formula; symmetry; system; functional; remark; result
amorphous TiO2 with 4.1 OH per nm²; -; "reaction MoCl5 → MoCl4* + Cl* at a full inhibitor layer of 3-hexyne (bound by hexyne + H* → C6H11*; 2.7 per nm²), 1.46 nm² cell"; rev-vdW-DF2//r²SCAN+rVV10; "not checked against measurements; one patch of a glass that a learned potential made"; ΔE, separated reactants → adsorbed products -0.51 eV
H_i point defect near the interface of a-HfO2 on a-In3GaZn2O8; -; 6.3 Å from interface 1 in a-In3GaZn2O8, bonded to 1 O for q = +1 and to 2 In for q = -1; TASK; "one site in one model; its depth differs with its charge; the same calculation in HSE06 missed its lab check"; effective correlation energy U for defect charge q = 0 -3.64 eV
CH3OH* → CH3O* + H* on EtCp-precovered Ru(0001) (1.3 EtCp/nm²); -; 1.59 nm² surface supercell; rev-vdW-DF2; this method missed its lab check on clean surfaces' barriers; "reaction barrier measured from the adsorbed reactant 0.54 eV; activation barrier for the back reaction starting from separately adsorbed products 1.17 eV"
wurtzite GaN; No. 186; mercury-for-gallium substitution, direction-averaged, defect charge -1, carrier-phonon scattering not included; r²SCAN + T-matrix and Boltzmann transport; "this method missed its lab check on dopants that give free carriers; the defect's scattering is probably a little low"; "threshold defect concentration (10% decrease in lattice thermal conductivity κ_lat, 300 K) 2e+18 cm^-3; threshold defect concentration (50% decrease in lattice thermal conductivity κ_lat, 300 K) 5.2e+19 cm^-3"
Zr-substituted R3m InGaZnO4 (Ga-site fraction 4%, dopant density 4.9×10²⁰ cm⁻³); -; Ga and Zn on separate crystal planes, periodically arranged neutral dopants, cell fixed to the undoped r2SCAN one, spin-orbit interaction omitted; LAK on r²SCAN geometries; the same calculation in HSE06 missed its lab check; "calculated bandgap shift of the undoped host with the same number of added electrons and a uniform compensating background 0.006 eV; optical band gap widening (undoped host, same electron concentration, jellium background) 0.773 eV; optical effective mass of the undoped host with the same number of electrons added in a jellium background 0.359 mₑ; bare plasma energy of the jellium-doped host at the same electron density 1.37 eV"
free-standing rock-salt (Fm-3m) ZnO(110) slab with 7 cation layers; -; unpassivated; HSE06 on r²SCAN+rVV10 geometries; not checked against measurements; energy of the crystal that it was cut from relative to the bulk wurtzite (P63mc) phase 265.5 meV per cation
the reaction MoF5(g) + 5/2 H2O(g) → Mo(s) + 5/4 O2(g) + 5 HF(g); -; -; optB88-vdW//rev-vdW-DF2; this method missed its lab check, putting depositions too far uphill; "electronic contribution to the reaction energy 6.99 eV; free energy change of the reaction at 200 °C, 1 bar of each gas 5.27 eV; free energy change of the reaction at 300 °C, 1 bar of each gas 4.94 eV; free energy change of the reaction at 400 °C, 1 bar of each gas 4.61 eV"
GaInO4Zn; No. 10; complex formed by a hafnium-for-indium substitution and an indium vacancy, cation-ordered structure, lowest-energy configuration for each charge state; HSE06; "the supercell may bias an open shell's anisotropy; not checked against measurements"; "minimum principal component of the elastic dipole tensor, charge state -1, Fermi level at the valence band maximum (positive for expansion) -2.0 eV; middle eigenvalue of the elastic dipole tensor, charge state -1, EF at the valence band maximum (positive for lattice expansion) 0.7 eV; largest principal value of the elastic dipole tensor in charge state -1 with the Fermi level at the VBM (positive for lattice expansion) 3.0 eV"